[vdW-DF3-opt1] ZrNb2WN4 (P3m1): density of states within about 0.4 eV of the Fermi energy = 0.320 states/eV per atom
[SG4] HfRhCuZn (F222): density of states within about 0.4 eV of the Fermi energy = 0.527 states/eV per atom
[DFT (PBEsol)] strontium copper manganese telluride (SrCuMnTe3) (P2_1/m): density of states within about 0.4 eV of the Fermi energy = 0.450 states/eV per atom, spin polarization near E_F = 63.51 %, maximum spin magnetic moment on a single atom = 3.854 μ_B
[r2SCAN meta-GGA] anti-CdI2-type Ti2O, nitrogen incorporated on the oxygen sublattice, N doping level: 25% (remark: doubtful: the average over energy may be far from the value at the Fermi level itself, and can even change the other way): density of states within about 0.4 eV of the Fermi energy = 0.398 states/eV per atom
[HSE06 hybrid DFT] intermetallic NbIrZn (P-62m), lithium incorporated on the zinc sublattice, substituted fraction x = 1/9 (remark: doubtful: the cell isn't fully relaxed): density of states within about 0.4 eV of the Fermi energy = 0.439 states/eV per atom
[r2SCAN+SOC] HfPd6Zn5 (Cmmm), neutral Zn-on-Pd antisite (next to 2 Hf, 4 Pd and 6 Zn), 36-atom cell: density of states within about 0.4 eV of the Fermi energy = 0.351 states/eV per atom
[r2SCAN meta-GGA] Ti6Ir7Al16 (Fm-3m), Ni substituting for Al (13-fold site), 1 in 16: density of states within about 0.4 eV of the Fermi energy = 0.577 states/eV per atom
[DFT (PBEsol)] zirconium manganese antimonide (Zr5MnSb2) (I4/mcm): density of states within about 0.4 eV of the Fermi energy = 0.984 states/eV per atom, spin polarization near E_F = 12.66 %, maximum spin magnetic moment on a single atom = 1.579 μ_B
[DFT (PBEsol)] magnesium iridium zinc silicide (Mg3Ir2ZnSi2) (P3m1): density of states within about 0.4 eV of the Fermi energy = 0.252 states/eV per atom
[rMS-RPBEl] HfZrMnFe (F-43m), neutral Zr-on-Hf antisite, 32-atom cell: density of states within about 0.4 eV of the Fermi energy = 0.846 states/eV per atom, total spin moment m_s of the cell = 0.000 μ_B, maximum spin magnetic moment on a single atom = 0.000 μ_B
[r2SCAN+SOC] intermetallic RhCuAl2 (Fm-3m), silicon incorporated on the aluminum sublattice, substituted fraction x = 1/16: density of states within about 0.4 eV of the Fermi energy = 0.348 states/eV per atom
[r2SCAN meta-GGA] intermetallic Ti3Mo3Al2 (R32), lead incorporated on the molybdenum sublattice, substituted fraction x = 1/12: density of states within about 0.4 eV of the Fermi energy = 0.917 states/eV per atom